compound & symmetry & system & theory & result \\
\hline
α-zirconium nitride chloride & Pmmn & nanosheet, 3L & CHGNet 0.3.0+D3(BJ) (machine-learned potential) & energy of cleavage 0.17 J/m² \\
MgAu2O4 & C2/c & neutral Au-on-Mg antisite, 28-atom cell & HSE06 hybrid DFT & calculated maximum gap around the Fermi energy 1.628 eV; calculated energy separation between the highest filled and lowest empty states 1.628 eV; total magnetization of the cell 1 Bohr magnetons; largest local magnetic moment (spin contribution) 0.553 Bohr magnetons \\